Computed values

rev-vdW-DF2 on r2SCAN+rVV10 geometries gives the reaction Si-H + NH3 → Si-NH2 + H2 of one molecule with one Si-H bond in hydrogenated amorphous silicon (a-Si:H) containing 10% hydrogen (H12Si108 supercell) (at one 1.51 Å bond picked for a low product, with the attacked Si bonded to 1 H and 3 Si, and the leaving H to 1 Si) (remark: the same calculation in r2SCAN+rVV10 missed its lab check on reaction energies; a learned potential made the glass; some cells of the glass have a lower form) a ΔE_rxn (vs. free molecule + empty glass, by-product removed to the gas phase, negative = favourable) of -0.49 eV.
RPBE gives SiO2 [P41212] (α-cristobalite structure, in tension along [100], other stresses relaxed) (remark: past the peak, where the crystal may have given way) a true stress at 34.4% tensile strain of 36.3 GPa.
transition-state theory with Eckart tunneling on PBE0-D3(BJ)//ωB97X-D3(BJ) gives the gas-phase ligand exchange RuCl4 + SiH(CH3)3 → RuHCl3 + SiCl(CH3)3 (remark: not checked against measurements; a ground state's spin is unsure) a base-10 logarithm of the limiting high-pressure rate constant k∞ in cm³ molecule⁻¹ s⁻¹ at 100 °C of -17.7, a base-10 logarithm of the limiting high-pressure rate constant k∞ in cm³ molecule⁻¹ s⁻¹ at 200 °C of -17.0, a base-10 logarithm of the limiting high-pressure rate constant k∞ in cm³ molecule⁻¹ s⁻¹ at 300 °C of -16.6 and a base-10 logarithm of the limiting high-pressure rate constant k∞ in cm³ molecule⁻¹ s⁻¹ at 400 °C of -16.3.
optB88-vdW on rev-vdW-DF2 geometries predicts that an ordered monolayer of the carboxylic acid C13H10O2 (R-COOH → RCOO* + ½ H2, R = biphenyl-4-yl) on clean Ta(110) single-crystal surface (3.72 molecules per nm², 2 per cell) (remark: not checked against measurements; a carboxylate has bent over, and binds through its carbon too) has a SAM formation energy per molecule vs the unfunctionalized surface and gas-phase precursor (negative if exothermic) of -4.26 eV.
RPBE//r2SCAN+rVV10 gives the reaction Hf* + 4 F* + 4 HNMe2(g) → Hf vacancy + Hf(NMe2)4(g) + 4 HF(g) at a top Hf atom (originally bonded to 6 F) on amorphous HfOF2 (1.39 nm² cell) (remark: r2SCAN+rVV10 missed its lab check on which materials etch; one site of one small amorphous model) a net reaction energy per atom removed of 5.98 eV.
RPBE predicts that an isolated Al adatom on Pt(111) under 3% biaxial compressive strain (remark: not checked against measurements; probably depends on the cell's size) has an Ed (hopping, easiest direction) of 0.194 eV.
HISS gives a Si dangling bond (backed by two O and one Si) near the interface of SiO2 on Si(111) (1.4 Å into the amorphous SiO2 from interface 1, total charge 0, reaction: Si-H → bare Si + H in a nearby bond) (remark: one path at one site in one model; the end is hardly a minimum; the products have a lower arrangement; the same calculation in HSE06 missed its lab check) a backward barrier of 0.07 eV and a reaction energy, ΔE of 3.65 eV.
binary-encounter-Bethe (BEB) theory on G0W0 levels//ωB97X-D3(BJ) predicts that gaseous GaCl2(NiPr2) (name: dichloro(diisopropylamido)gallium) (remark: not checked against measurements) has an electron-impact TICS at 70 eV of 28.8 Å², an electron-impact TICS at 100 eV of 28.0 Å², an electron-impact TICS at 200 eV of 22.3 Å², an electron-impact TICS at 500 eV of 13.3 Å² and an electron-impact TICS at 1000 eV of 8.12 Å².
TASK on r2SCAN geometries gives c-Si (Fd-3m) containing 1.5×10²¹ Ti atoms per cm³ on lattice sites (3.12 at.%) (periodic array of neutral dopants, at the undoped r2SCAN lattice, no spin-orbit coupling) (remark: not checked against measurements) a doping-induced shift of the lowest sublevel of the split valence band edge of -0.214 eV, a share of the valence-band-edge spectral weight in the lowest split level of 83 %, a doping-induced shift of the second-lowest sublevel of the split valence band edge of 2.450 eV and a Bloch spectral weight of the second level of the split VBM in order of increasing energy of 7 %.
RPBE on r2SCAN geometries predicts that Na diffusing by the vacancy mechanism in Ti [P63/mmc] (on Ti's site, paired with a vacancy of Ti) (remark: the same calculation in r2SCAN missed its lab check on differences between solutes; a structure wasn't relaxed in its final electronic state) has a Q with thermal equilibrium vacancies of 2.45 eV and a Q at fixed vacancy concentration of 0.36 eV.
DFT-r2SCAN predicts that a free-standing 1.12 nm thick (110) film of W [Im-3m] (5 atomic layers, with 7 Cl atoms/nm² adsorbed in an ordered layer on the top face) has a density of states at the Fermi energy per conductor atom of 0.573 states/(eV atom).
DFT-HSE06 predicts that a C–H defect pair (C_N–H_i) in beta-Si3N4 (on the N site with 3 Si neighbours at a mean 1.74 Å, net spin 1 μB at charge -1 and 0 μB at charge -2, in a metastable form at charge -2) (remark: one charge is never the lowest (negative U); the pair isn't bound at some charges) has a (-/2-) CTL above the VBM of 5.34 eV and a (-/2-) CTL below the CBM of 0.43 eV.